Computed values

According to LAK on r2SCAN geometries, an O atom (bonded to 1 In, 1 Ga and 2 Zn; 2.72 Å from the defect) at interstitial H (charge +1; as a hydroxyl; nearest metals In at 2.6 Å, In at 2.7 Å, Zn at 2.8 Å, Zn at 3.0 Å and In at 3.1 Å) in InGaZnO4 (amorphous, low density, 5.53 g/cm³) (remark: such values missed their lab check; a learned potential made the glass; the sign means little, as η is near 1) has an electric quadrupole coupling constant C_Q of the O-17 nucleus of -1.62 MHz.